Q: What does DFT (LDA) give for rutile TiO2 with 1 Nd for Ti and 1 F for O in 8 formula units (lowest arrangement found, stress-free, space group P1, the ideal rutile cell's axes a ≤ b, single domain at 0 K and fixed strain) (remark: the same calculation in r2SCAN+rVV10 missed its lab check; the rutile cell is partly reconstructed; the cell is polar, so this may be a frozen ferroelectric's response; undoped rutile TiO2 comes out much too soft)?
A: The c-axis large-signal dielectric constant κ for a ±1 MV/cm field swing is 43.9, the dielectric polarization induced by a c-axis bias of 1 MV/cm of the stiffer polarity is 3.75 μC/cm2, the stored energy per unit volume at 1 MV/cm applied along c in the stiffer sense is 1.86 J/cm³, the polarization change ΔP from 0 to 1 MV/cm along the softer of the ±c directions is 3.85 μC/cm2 and the energy storage density at 1 MV/cm in the softer direction along the c axis is 1.93 J/cm³.

Q: What does r2SCAN+rVV10 with PBEsol's Born charges and ε∞ give for rutile-structured TiO2 with 1 dysprosium substituted for titanium and 1 interstitially incorporated hydrogen per 8 formula units (lowest arrangement found, stress-free, space group P1, the ideal rutile cell's axes a ≤ b, single domain at 0 K and fixed strain) (remark: this method missed its lab check; the cell is polar, so this may be a frozen ferroelectric's response; undoped rutile TiO2 comes out much too soft)?
A: The c-axis large-signal dielectric constant κ for a ±1 MV/cm field swing is 71.5, the dielectric polarization induced by a c-axis bias of 1 MV/cm of the stiffer polarity is 6.09 μC/cm2, the stored energy per unit volume at 1 MV/cm applied along c in the stiffer sense is 3.01 J/cm³, the polarization change ΔP from 0 to 1 MV/cm along the softer of the ±c directions is 6.38 μC/cm2 and the energy storage density at 1 MV/cm in the softer direction along the c axis is 3.21 J/cm³.

Q: What does r2SCAN+rVV10 with PBEsol's Born charges and ε∞ give for the Ruddlesden–Popper (RP) compound Ca4Ti3O10 (stress-free, space group P21/c, the ideal Ruddlesden-Popper cell's axes a ≤ b, single domain at 0 K and fixed strain) (remark: this method missed its lab check; the Ruddlesden-Popper cell can't hold tilts that may lower it)?
A: The large-signal εr (E ∥ b, ±1 MV/cm) is 123, the ΔPb from 0 to 1 MV/cm (E ∥ b) is 10.80 μC/cm2 and the charged energy density for a b-axis field of 1 MV/cm is 4.78 J/cm³.

Q: What does DFT (LDA) give for a superlattice of alternating (111) layers of rock-salt MgO and BeO (2 and 1 cation planes in turn, stress-free, space group Pc, pseudocubic axes a ≤ b ≤ c, single domain at 0 K and fixed strain) (remark: not checked against measurements; the rock-salt cell is probably only metastable; the rock-salt cell is far from its ideal form; functionals give different space groups; r2SCAN+rVV10 misses the rise in permittivity seen in real (Be,Mg)O films)?
A: The cross-plane relative permittivity εr between applied fields of ±1 MV/cm is 9.74, the polarization induced by 1 MV/cm (normal to the layers, in the stiffer sense) is 0.77 μC/cm², the energy density stored at 1 MV/cm (normal to the layers, in the stiffer sense) is 0.38 J/cm³, the polarization induced by 1 MV/cm (normal to the layers, in the softer sense) is 0.77 μC/cm² and the energy density stored at 1 MV/cm (normal to the layers, in the softer sense) is 0.39 J/cm³.

Q: What does r2SCAN+rVV10 with PBEsol's Born charges and ε∞ give for a (001) superlattice of anatase TiO2 and ZrO2 (3 and 1 cation planes in turn, stress-free, space group C2, the ideal anatase cell's axes a ≤ b, single domain at 0 K and fixed strain) (remark: this method missed its lab check; the cell is polar, so this may be a frozen ferroelectric's response; its symmetry isn't settled)?
A: The cross-plane relative permittivity εr between applied fields of ±1 MV/cm is 23.9, the induced polarization perpendicular to the layers at E = 1 MV/cm is 2.03 μC/cm2 and the energy storage density at 1 MV/cm perpendicular to the layers is 1.01 J/cm³.

Q: What does r2SCAN+rVV10 with PBEsol's Born charges and ε∞ give for Sr-site-substituted SrTiO3 in the perovskite structure (3 Ba per 4 f.u.) (lowest arrangement found, (110) film at +2% biaxial strain, space group Pm, pseudocubic axes a ≤ b, single domain at 0 K and fixed strain) (remark: this method missed its lab check; for one orientation of the dopants; the cell is polar, so this may be a frozen ferroelectric's response; omits the quantum motion that keeps real SrTiO3 non-polar)?
A: The effective out-of-plane k value over ±1 MV/cm is 55.0, the induced OOP polarization at a bias field of 1 MV/cm is 4.78 μC/cm2 and the out-of-plane Wst at 1 MV/cm is 2.43 J/cm³.

Task: estimate the DFT (LDA) result for Y/Sb co-substituted anatase TiO2 with 1 Y and 1 Sb on the Ti sublattice per 8 f.u. (lowest arrangement found, stress-free, space group Cm, the ideal anatase cell's axes a ≤ b, single domain at 0 K and fixed strain) (remark: the same calculation in r2SCAN+rVV10 missed its lab check; functionals disagree on whether it's polar; the cell is polar, so this may be a frozen ferroelectric's response).
Answer: large-signal εr (E ∥ b, ±1 MV/cm) 65.2, ΔPb from 0 to 1 MV/cm (E ∥ b) 5.69 μC/cm2 and charged energy density for a b-axis field of 1 MV/cm 2.47 J/cm³

Q: What does r2SCAN+rVV10 with PBEsol's Born charges and ε∞ give for TiO2:La (rutile, 2 La_Ti + 1 V_O in 8 f.u.) (lowest arrangement found, (110) film at -2% biaxial strain, space group P1, the ideal rutile cell's axes a ≤ b, single domain at 0 K and fixed strain) (remark: this method missed its lab check; the rutile cell is probably only metastable; the rutile cell is partly reconstructed; for one orientation of the dopants; undoped rutile TiO2 comes out much too soft)?
A: The effective out-of-plane k value over ±1 MV/cm is 13.6, the out-of-plane induced polarization at 1 MV/cm (stiffer sense) is 1.11 μC/cm2 and the dielectric energy storage density under 1 MV/cm perpendicular to the film for the stiffer field sign is 0.55 J/cm³.

Q: What does DFT-PBEsol give for a (001) superlattice of perovskite SrTiO3 and BaZrO3 (1 and 1 cation planes in turn, stress-free, space group Pc, pseudocubic axes a ≤ b, single domain at 0 K and fixed strain) (remark: the same calculation in r2SCAN+rVV10 missed its lab check; the cell is polar, so this may be a frozen ferroelectric's response; omits the quantum motion that keeps real SrTiO3 non-polar)?
A: The cross-plane relative permittivity εr between applied fields of ±1 MV/cm is 53.4, the polarization induced by 1 MV/cm (normal to the layers, in the stiffer sense) is 4.44 μC/cm², the energy density stored at 1 MV/cm (normal to the layers, in the stiffer sense) is 2.18 J/cm³, the polarization induced by 1 MV/cm (normal to the layers, in the softer sense) is 4.85 μC/cm² and the energy density stored at 1 MV/cm (normal to the layers, in the softer sense) is 2.43 J/cm³.

Q: What does r2SCAN+rVV10 with PBEsol's Born charges and ε∞ give for Ruddlesden-Popper Sr4Ti3O10 ((001) film at -3% biaxial strain, space group Cmce, the ideal Ruddlesden-Popper cell's axes a ≤ b, single domain at 0 K and fixed strain) (remark: this method missed its lab check; the Ruddlesden-Popper cell can't hold tilts that may lower it)?
A: The effective out-of-plane k value over ±1 MV/cm is 62.3, the induced OOP polarization at a bias field of 1 MV/cm is 5.42 μC/cm2 and the out-of-plane Wst at 1 MV/cm is 2.70 J/cm³.

Q: What does r2SCAN+rVV10 with PBEsol's Born charges and ε∞ give for TiO2:Al (rutile, 2 Al_Ti + 1 V_O in 8 f.u.) (lowest arrangement found, (110) film strained 50% of the way to the lattice of IrO2, space group Cm, the ideal rutile cell's axes a ≤ b, single domain at 0 K and fixed strain) (remark: this method missed its lab check; undoped rutile TiO2 comes out much too soft)?
A: The effective out-of-plane k value over ±1 MV/cm is 33.1, the out-of-plane induced polarization at 1 MV/cm (stiffer sense) is 2.68 μC/cm2 and the dielectric energy storage density under 1 MV/cm perpendicular to the film for the stiffer field sign is 1.32 J/cm³.

Task: estimate the r2SCAN+rVV10 with PBEsol's Born charges and ε∞ result for the anatase phase of TiO2 ((001) film at +2% biaxial strain, space group I41/amd, the ideal anatase cell's axes a ≤ b, single domain at 0 K and fixed strain) (remark: this method missed its lab check).
Answer: effective out-of-plane k value over ±1 MV/cm 26.6, induced OOP polarization at a bias field of 1 MV/cm 2.27 μC/cm2 and out-of-plane Wst at 1 MV/cm 1.14 J/cm³

Q: What does DFT-PBEsol give for rutile-type TiO2 with 1 Si substituted for Ti per 8 formula units ((001) film at -2% biaxial strain, space group C2/m, the ideal rutile cell's axes a ≤ b, single domain at 0 K and fixed strain) (remark: the same calculation in r2SCAN+rVV10 missed its lab check; undoped rutile TiO2 comes out much too soft)?
A: The effective out-of-plane k value over ±1 MV/cm is 119, the induced OOP polarization at a bias field of 1 MV/cm is 10.46 μC/cm2 and the out-of-plane Wst at 1 MV/cm is 5.14 J/cm³.

Q: What does r2SCAN+rVV10 with PBEsol's Born charges and ε∞ give for the Ruddlesden–Popper (RP) compound Ca3Sn2O7 (stress-free, space group Cmc21, the ideal Ruddlesden-Popper cell's axes a ≤ b, single domain at 0 K and fixed strain) (remark: not checked against measurements)?
A: The c-axis large-signal dielectric constant κ for a ±1 MV/cm field swing is 13.4, the induced polarisation along the c axis at 1 MV/cm is 1.09 μC/cm2 and the energy storage density at 1 MV/cm along c is 0.55 J/cm³.

Q: What does DFT-PBEsol give for a (110) superlattice of perovskite SrTiO3 and SrZrO3 (1 and 1 cation planes in turn, stress-free, space group P21, pseudocubic axes a ≤ b, single domain at 0 K and fixed strain) (remark: the same calculation in r2SCAN+rVV10 missed its lab check; the cell is polar, so this may be a frozen ferroelectric's response; omits the quantum motion that keeps real SrTiO3 non-polar)?
A: The cross-plane relative permittivity εr between applied fields of ±1 MV/cm is 64.6, the induced polarization perpendicular to the layers at E = 1 MV/cm is 5.63 μC/cm2 and the energy storage density at 1 MV/cm perpendicular to the layers is 2.83 J/cm³.

Q: What does DFT (LDA) give for rutile-type TiO2 with 1 Sn substituted for Ti per 8 formula units ((001) film at +2% biaxial strain, space group P-1, the ideal rutile cell's axes a ≤ b, single domain at 0 K and fixed strain) (remark: the same calculation in r2SCAN+rVV10 missed its lab check; functionals disagree on whether it's polar; undoped rutile TiO2 comes out much too soft)?
A: The effective out-of-plane k value over ±1 MV/cm is 165, the induced OOP polarization at a bias field of 1 MV/cm is 14.54 μC/cm2 and the out-of-plane Wst at 1 MV/cm is 6.73 J/cm³.

Task: estimate the DFT-PBEsol result for Al/P co-substituted anatase TiO2 with 1 Al and 1 P on the Ti sublattice per 16 f.u. (lowest arrangement found, stress-free, space group P1, the ideal anatase cell's axes a ≤ b, single domain at 0 K and fixed strain) (remark: the same calculation in r2SCAN+rVV10 missed its lab check; the cell is polar, so this may be a frozen ferroelectric's response).
Answer: large-signal εr (E ∥ b, ±1 MV/cm) 46.8, induced polarization along b at 1 MV/cm (stiffer sense) 4.03 μC/cm2, stored energy density at 1 MV/cm along the b axis for the stiffer field polarity 2.00 J/cm³, induced polarisation along the b axis at 1 MV/cm (softer polarity) 4.09 μC/cm2 and stored energy density at 1 MV/cm along the b axis for the softer field polarity 2.04 J/cm³

Q: What does DFT (LDA) give for perovskite LaYbO3 (stress-free, space group Pnma, pseudocubic axes a ≤ b ≤ c, single domain at 0 K and fixed strain) (remark: not checked against measurements)?
A: The a-axis relative permittivity between −1 and +1 MV/cm is 37.1, the a-axis polarisation induced by a field of 1 MV/cm is 3.20 μC/cm2 and the ESD at 1 MV/cm along a is 1.61 J/cm³.

Task: estimate the DFT-PBEsol result for TiO2 (anatase, 8 f.u.) with Gd on 1 of the Ti sites and F on 1 of the O sites (lowest arrangement found, stress-free, space group Cm, the ideal anatase cell's axes a ≤ b, single domain at 0 K and fixed strain) (remark: the same calculation in r2SCAN+rVV10 missed its lab check; the cell is polar, so this may be a frozen ferroelectric's response).
Answer: large-signal εr (E ∥ b, ±1 MV/cm) 117, ΔPb from 0 to 1 MV/cm (E ∥ b) 10.28 μC/cm2 and charged energy density for a b-axis field of 1 MV/cm 3.97 J/cm³

Q: What does DFT (LDA) give for Sr-site-substituted SrTiO3 in the perovskite structure (1 Ba per 4 f.u.) ((111) film at 0% biaxial strain, space group Pm, pseudocubic axes a ≤ b ≤ c, single domain at 0 K and fixed strain) (remark: the same calculation in r2SCAN+rVV10 missed its lab check; for one orientation of the dopants; seems to include a switch that may be irreversible; the cell is polar, so this may be a frozen ferroelectric's response; its symmetry isn't settled; omits the quantum motion that keeps real SrTiO3 non-polar)?
A: The effective out-of-plane k value over ±1 MV/cm is 304, the out-of-plane induced polarization at 1 MV/cm (stiffer sense) is 19.44 μC/cm2 and the dielectric energy storage density under 1 MV/cm perpendicular to the film for the stiffer field sign is 5.57 J/cm³.

Q: What does DFT-PBEsol give for Sc/Ta co-substituted anatase TiO2 with 1 Sc and 1 Ta on the Ti sublattice per 16 f.u. (lowest arrangement found, stress-free, space group Pmm2, the ideal anatase cell's axes a ≤ b, single domain at 0 K and fixed strain) (remark: the same calculation in r2SCAN+rVV10 missed its lab check)?
A: The a-axis relative permittivity between −1 and +1 MV/cm is 72.7, the a-axis polarisation induced by a field of 1 MV/cm is 6.35 μC/cm2 and the ESD at 1 MV/cm along a is 2.97 J/cm³.